Within r²SCAN, H_i in beta-trisilicon tetranitride (P6_3/m, hexagonal) (net spin 0 μB at charge +1 and 1 μB at charge 0, in a metastable form at charge 0) (remark: one charge is never the lowest (negative U)) is found to have a generalised configuration coordinate offset ΔQ between the +1 and 0 charge states of 2.03 amu^½ Å and a maximum ionic displacement between the +1 and 0 charge states of 0.18 Å.
Within HISS, Ge_i in elemental silicon (net spin 0 μB at charge 0 and 1 μB at charge -1) is found to have a generalised configuration coordinate offset ΔQ between the 0 and -1 charge states of 1.07 amu^½ Å and a maximum ionic displacement between the 0 and -1 charge states of 0.07 Å.
Within DD-r2SCAN, the V_O-Nb_Hf associate in monoclinic hafnium dioxide (P2_1/c, monoclinic) (on the O site with 3 Hf neighbours at a mean 2.08 Å, net spin 1 μB at charge -2 and 2 μB at charge -3, in a metastable form at charge -2) (remark: a lower electronic state was found; the spin is unsure) is found to have a generalised configuration coordinate offset ΔQ between the -2 and -3 charge states of 2.44 amu^½ Å and a maximum ionic displacement between the -2 and -3 charge states of 0.14 Å.
Within HSE, Ca_Si in 4H-carborundum (on the quasi-cubic site of Si, net spin 1 μB at charge -1 and 0 μB at charge -2) is found to have a generalised configuration coordinate offset ΔQ between the -1 and -2 charge states of 1.15 amu^½ Å and a maximum ionic displacement between the -1 and -2 charge states of 0.11 Å.
Within HSE, Al on Si's site in alpha-quartz SiO2 (P3221) (net spin 2 μB at charge +1 and 1 μB at charge 0) is found to have a generalised configuration coordinate offset ΔQ between the +1 and 0 charge states of 2.65 amu^½ Å and a maximum ionic displacement between the +1 and 0 charge states of 0.19 Å.